Calculated properties

[SevenNet-0 (machine-learned potential)] LuScSi₂O₇ [C2]: formation enthalpy = -3.26 eV per atom
[DFT-PBE] RbCsCl₈ [Pc], -0.75% isotropic strain within the (100) plane: energy difference ΔE with respect to the unstrained lattice = 0.239 meV/atom, average in-plane normal stress (+ tensile, − compressive) = -0.048 GPa